DFT results

r²SCAN+rVV10 predicts that a parallel bilayer of WSe2 with its upper layer shifted 1/6 of the cell's long diagonal from AbA AbA stacking (sites lettered from the bottom, anions in capitals, AbA BcB is at 1/3) (remark: not checked against measurements) has a ΔE relative to AbA BcB stacking of 43.26 meV per unit cell, an interlayer spacing d (between the facing atomic planes) of 3.623 angstrom and a change in electrostatic potential from the bottom vacuum to the top vacuum of -8.0 mV. LDA predicts that a bilayer of WSSe (Se-W-S from the bottom) on MoSSe (S-Mo-Se from the bottom) in AbA CaC stacking (site letters run upward, cations lowercase and anions uppercase, layers constrained to equal in-plane lattice constants) (remark: not checked against measurements) has a ΔE relative to AbA BcB stacking of -1.27 meV per unit cell, an interlayer spacing d (between the facing atomic planes) of 3.117 angstrom, a change in electrostatic potential from the bottom vacuum to the top vacuum of 110.6 mV, a rigid-layer shear (C) mode frequency of 19.0 cm-1 and an interlayer breathing mode of rigid layers of 29.3 cm-1. optB86b-vdW gives a bilayer of MoSSe (S-Mo-Se from the bottom) in AbA CaC stacking (stacking sequence read from the bottom up, capital letters denote anions) (remark: not checked against measurements; sensitive to the choice of valence shells) a ΔE relative to AbA BcB stacking of 7.57 meV per unit cell and an interlayer spacing d (between the facing atomic planes) of 3.132 angstrom. r²SCAN+rVV10 predicts that a parallel bilayer of H-MoTe2 in AbA AbA stacking (with -4% biaxial strain applied, stacking notation starts at the bottom, capitals mark anions) (remark: not checked against measurements) has a ΔE relative to AbA BcB stacking of 70.34 meV per unit cell and an interlayer spacing d (between the facing atomic planes) of 4.264 angstrom.